The (001) surface of TiAl2 (I41/amd) (12.1 Å film) was studied in PET-MAD-S 1.6 (machine-learned potential), where its surface energy per unit area equals 1.68 J/m2.
Within r²SCAN+D4, the (10-10) surface of Zn2Cu3Mg (P63/mmc) (7.2-Å-thick slab) is found to have a surface energy per unit area of 1.73 J/m2.
The (0 1 0) surface of IrMgP (P21/c) (5.2-Å-thick slab) was studied in PET-MAD-S 1.6 (machine-learned potential), where its surface energy per unit area equals 1.46 J/m2.
The (10-11) surface of D019 Ir3W (9.7-Å-thick slab) was studied in PET-OMat-S (machine-learned potential), where its surface energy per unit area equals 3.12 J/m2.
Within HSE06, the (1 0 0) surface of Ru3W (I4/mmm) (5.7-Å-thick slab) (remark: doubtful: it includes the strain energy of another functional's geometry) is found to have a surface energy per unit area of 3.53 J/m2.
The (10-10) surface of Ni2IrSb6 (P-31m) (11.5-Å-thick slab) was studied in r²SCAN+rVV10 (remark: doubtful: it includes the strain energy of another functional's geometry), where its surface energy per unit area equals 1.16 J/m2.
Within LDA, the (0 0 1) surface of IrBa2O4 (I4/mmm) (19.8-Å-thick slab) (remark: doubtful: it includes the strain energy of another functional's geometry) is found to have a surface energy per unit area of 0.61 J/m2.
The (1 0 0) surface of SnLaMg (P4/nmm) (4.6-Å-thick slab) was studied in MACE-MPA-0 (machine-learned potential), where its surface energy per unit area equals 0.80 J/m2.